Compound  Symmetry  System  Method  Lowest zone-centre optic mode frequency (negative when imaginary) [cm⁻¹]
Rh3Ta  P6_3/mmc  -  MACE-MPA-0 (machine-learned potential)  90.26
Al2B3N5  I-4m2  -1% biaxial strain in the (100) plane  GGA-PBEsol  204.2